Computed values

Bi2Se3 (space group C2/m) was studied in r2SCAN+rVV10 shifted to the HSE06 gap, where its calculated onset above band gap equals 0.13 eV, its onset of direct absorption at 10 per μm equals 1.81 eV, its direct absorption at 589 nm equals 17 per μm and its efficiency of an ideal solar cell 0.5 μm thick by direct absorption equals 29.6 %.
Rb5O2Br (space group Cmcm) was studied in r2SCAN+rVV10 shifted to the HSE06 gap, where its calculated onset above band gap equals 0.20 eV, its onset of direct absorption at 10 per μm equals 3.08 eV, its direct absorption at 589 nm equals 3.9 per μm and its efficiency of an ideal solar cell 0.5 μm thick by direct absorption equals 22.2 %.
HfCaNa2S4 (space group P2/m) was studied in r2SCAN shifted to the HSE06 gap, where its calculated onset above band gap equals 0.28 eV, its onset of direct absorption at 10 per μm equals 3.69 eV, its direct absorption at 589 nm equals 0.00 per μm and its efficiency of an ideal solar cell 0.5 μm thick by direct absorption equals 11.2 %.
SrTe3 (space group P-421m) was studied in r2SCAN+rVV10 shifted to the HSE06 gap, where its calculated onset above band gap equals 0.31 eV, its onset of direct absorption at 10 per μm equals 1.96 eV, its direct absorption at 589 nm equals 20 per μm and its efficiency of an ideal solar cell 0.5 μm thick by direct absorption equals 23.5 %.
Within r2SCAN+U shifted to the HSE06 gap, CrIn3Li3Cl8 (space group C2/m) is found to have a calculated onset above band gap of 0.73 eV, an onset of direct absorption at 10 per μm of 3.46 eV, a direct absorption at 589 nm of 0.029 per μm and an efficiency of an ideal solar cell 0.5 μm thick by direct absorption of 7.2 %.
Within r2SCAN+rVV10 shifted to the HSE06 gap, AsSeCl (space group P21/c) is found to have a calculated onset above band gap of 0.39 eV, an onset of direct absorption at 10 per μm of 3.26 eV, a direct absorption at 589 nm of 0.00 per μm and an efficiency of an ideal solar cell 0.5 μm thick by direct absorption of 11.8 %.
OsPb2F8 (space group P-1) was studied in r2SCAN+rVV10 shifted to the HSE06 gap, where its calculated onset above band gap equals 0.01 eV, its onset of direct absorption at 10 per μm equals 5.19 eV, its direct absorption at 589 nm equals 0.00 per μm and its efficiency of an ideal solar cell 0.5 μm thick by direct absorption equals 3.7 %.
Within r2SCAN+rVV10 shifted to the HSE06 gap, PuAlBa2S5 (space group Cmc21) is found to have a calculated onset above band gap of 0.24 eV, an onset of direct absorption at 10 per μm of 3.88 eV, a direct absorption at 589 nm of 0.31 per μm and an efficiency of an ideal solar cell 0.5 μm thick by direct absorption of 17.6 %.
Nb8Fe3MnO24 (space group P1) was studied in r2SCAN+U shifted to the HSE06 gap, where its calculated onset above band gap equals 0.18 eV, its onset of direct absorption at 10 per μm equals 3.91 eV, its direct absorption at 589 nm equals 0.00 per μm and its efficiency of an ideal solar cell 0.5 μm thick by direct absorption equals 9.9 %.
Within r2SCAN shifted to the HSE06 gap, Ag2TbGdS4 (space group Cmm2) (remark: 4f levels left out) is found to have a calculated onset above band gap of 0.53 eV, an onset of direct absorption at 10 per μm of 3.21 eV, a direct absorption at 589 nm of 0.00 per μm and an efficiency of an ideal solar cell 0.5 μm thick by direct absorption of 6.2 %.
BiAsSe3 (space group P21/m) was studied in r2SCAN shifted to the HSE06 gap + SOC, where its calculated onset above band gap equals 0.45 eV, its onset of direct absorption at 10 per μm equals 1.05 eV, its direct absorption at 589 nm equals 47 per μm and its efficiency of an ideal solar cell 0.5 μm thick by direct absorption equals 5.7 %.
Within r2SCAN+U shifted to the HSE06 gap, MgTiWP3O12 (space group Cc) is found to have a calculated onset above band gap of 0.17 eV, an onset of direct absorption at 10 per μm of 4.82 eV, a direct absorption at 589 nm of 1.5 per μm and an efficiency of an ideal solar cell 0.5 μm thick by direct absorption of 12.7 %.
Within r2SCAN+rVV10 shifted to the HSE06 gap, SrPb2Se3 (space group Immm) is found to have a calculated onset above band gap of 0.18 eV, an onset of direct absorption at 10 per μm of 2.19 eV and an efficiency of an ideal solar cell 0.5 μm thick by direct absorption of 21.3 %.
Within r2SCAN+U shifted to the HSE06 gap, Ca3Ti5O12 (space group C2/c) is found to have a calculated onset above band gap of 0.05 eV, an onset of direct absorption at 10 per μm of 5.76 eV, a direct absorption at 589 nm of 0.00 per μm and an efficiency of an ideal solar cell 0.5 μm thick by direct absorption of 14.1 %.
Within r2SCAN+rVV10 shifted to the HSE06 gap, SnTl4Se4 (space group P21/c) is found to have a calculated onset above band gap of 0.15 eV, an onset of direct absorption at 10 per μm of 2.05 eV, a direct absorption at 589 nm of 12 per μm and an efficiency of an ideal solar cell 0.5 μm thick by direct absorption of 24.4 %.
TiCuSrSe3 (space group Cmcm) was studied in r2SCAN shifted to the HSE06 gap, where its calculated onset above band gap equals 0.32 eV, its onset of direct absorption at 10 per μm equals 1.76 eV, its direct absorption at 589 nm equals 13 per μm and its efficiency of an ideal solar cell 0.5 μm thick by direct absorption equals 22.8 %.
Within r2SCAN+U+rVV10 shifted to the HSE06 gap, Fe2LiRbI8 (space group P-3) is found to have a calculated onset above band gap of 0.10 eV, an onset of direct absorption at 10 per μm of 2.46 eV, a direct absorption at 589 nm of 0.00 per μm and an efficiency of an ideal solar cell 0.5 μm thick by direct absorption of 15.5 %.
YMg2Cr3S8 (space group R-3m) was studied in r2SCAN shifted to the HSE06 gap, where its calculated onset above band gap equals 0.23 eV, its onset of direct absorption at 10 per μm equals 3.14 eV, its direct absorption at 589 nm equals 0.00 per μm and its efficiency of an ideal solar cell 0.5 μm thick by direct absorption equals 6.9 %.
Cs2Sn2Se3 (space group P-1) was studied in r2SCAN+rVV10 shifted to the HSE06 gap, where its calculated onset above band gap equals 0.09 eV, its onset of direct absorption at 10 per μm equals 2.27 eV, its direct absorption at 589 nm equals 5.0 per μm and its efficiency of an ideal solar cell 0.5 μm thick by direct absorption equals 23.2 %.
MnHgRb2Br6 (space group C2/m) was studied in r2SCAN+U+rVV10 shifted to the HSE06 gap, where its calculated onset above band gap equals 1.02 eV, its onset of direct absorption at 10 per μm equals 2.91 eV, its direct absorption at 589 nm equals 0.21 per μm and its efficiency of an ideal solar cell 0.5 μm thick by direct absorption equals 9.5 %.
Within r2SCAN shifted to the HSE06 gap, Rb3KOs2O8 (space group P-3m1) is found to have a calculated onset above band gap of 0.05 eV, an onset of direct absorption at 10 per μm of 2.72 eV, a direct absorption at 589 nm of 0.00 per μm and an efficiency of an ideal solar cell 0.5 μm thick by direct absorption of 8.5 %.
CuBeP (space group P4/nmm) was studied in r2SCAN shifted to the HSE06 gap, where its calculated onset above band gap equals 0.77 eV, its onset of direct absorption at 10 per μm equals 2.58 eV, its direct absorption at 589 nm equals 1.8 per μm and its efficiency of an ideal solar cell 0.5 μm thick by direct absorption equals 12.8 %.
Within r2SCAN+rVV10 shifted to the HSE06 gap, TiTl3Cl7 (space group Cm) is found to have a calculated onset above band gap of 0.06 eV, an onset of direct absorption at 10 per μm of 2.58 eV, a direct absorption at 589 nm of 0.00 per μm and an efficiency of an ideal solar cell 0.5 μm thick by direct absorption of 11.6 %.
Tl2CeYS4 (space group P2/m) was studied in r2SCAN+rVV10 shifted to the HSE06 gap, where its calculated onset above band gap equals 0.34 eV, its onset of direct absorption at 10 per μm equals 4.83 eV, its direct absorption at 589 nm equals 0.00 per μm and its efficiency of an ideal solar cell 0.5 μm thick by direct absorption equals 7.8 %.
Within r2SCAN shifted to the HSE06 gap, Ag2Ga2Se3S (space group C2) is found to have a calculated onset above band gap of 0.16 eV, an onset of direct absorption at 10 per μm of 2.95 eV, a direct absorption at 589 nm of 3.6 per μm and an efficiency of an ideal solar cell 0.5 μm thick by direct absorption of 25.3 %.
Within r2SCAN shifted to the HSE06 gap, TiSc3Na3S8 (space group R-3m) is found to have a calculated onset above band gap of 0.06 eV, an onset of direct absorption at 10 per μm of 2.65 eV, a direct absorption at 589 nm of 2.8 per μm and an efficiency of an ideal solar cell 0.5 μm thick by direct absorption of 21.2 %.
Within r2SCAN+rVV10 shifted to the HSE06 gap, C12H9BrN4O (space group P-1) is found to have a calculated onset above band gap of 0.05 eV, an onset of direct absorption at 10 per μm of 3.19 eV, a direct absorption at 589 nm of 0.00 per μm and an efficiency of an ideal solar cell 0.5 μm thick by direct absorption of 3.1 %.
Within r2SCAN shifted to the HSE06 gap, Zn2Sr2Sb2O (space group P63/mmc) is found to have a calculated onset above band gap of 0.63 eV, an onset of direct absorption at 10 per μm of 2.56 eV, a direct absorption at 589 nm of 3.3 per μm and an efficiency of an ideal solar cell 0.5 μm thick by direct absorption of 15.5 %.
UCe2K3Se6 (space group C2/m) was studied in r2SCAN+rVV10 shifted to the HSE06 gap, where its calculated onset above band gap equals 0.04 eV, its onset of direct absorption at 10 per μm equals 1.40 eV, its direct absorption at 589 nm equals 3.7 per μm and its efficiency of an ideal solar cell 0.5 μm thick by direct absorption equals 29.5 %.
Ag2HgSiTe2Se2 (space group C2) was studied in r2SCAN+rVV10 shifted to the HSE06 gap, where its calculated onset above band gap equals 0.10 eV, its onset of direct absorption at 10 per μm equals 1.91 eV, its direct absorption at 589 nm equals 12 per μm and its efficiency of an ideal solar cell 0.5 μm thick by direct absorption equals 28.9 %.
Within r2SCAN shifted to the HSE06 gap, LiLa2CuO2Te2 (space group P-4m2) is found to have a calculated onset above band gap of 0.13 eV, an onset of direct absorption at 10 per μm of 3.51 eV, a direct absorption at 589 nm of 0.00 per μm and an efficiency of an ideal solar cell 0.5 μm thick by direct absorption of 6.8 %.
Within r2SCAN+rVV10 shifted to the HSE06 gap, PaCrTe4 (space group C2/m) is found to have a calculated onset above band gap of 0.11 eV, an onset of direct absorption at 10 per μm of 1.63 eV, a direct absorption at 589 nm of 27 per μm and an efficiency of an ideal solar cell 0.5 μm thick by direct absorption of 29.7 %.